Cr4Fe5 (I4/mmm), (110) surface, 11.8 Å thick
functional: DFT (r2SCAN)
remark: doubtful: the run may have ended in a false, metastable or unconverged electronic or spin state
total magnetic moment per atom: 1.32 Bohr magnetons per atom

corundum-type Ti2O3 (R-3c)
functional: DFT (LDA)
electronic DOS in a window of about ±0.4 eV centered on the Fermi energy: 0.602 states/eV per atom

Sr3MgIn (Cmcm)
functional: TM
electronic DOS in a window of about ±0.2 eV centered on the Fermi energy: 0.705 states/eV per atom

Zr3Zn3N (Fd-3m), Al dopant on a Zn site (Al_{Zn}) (12-fold site), sublattice concentration 1/12
functional: r2SCAN+rVV10
energy of substitution: -0.42 eV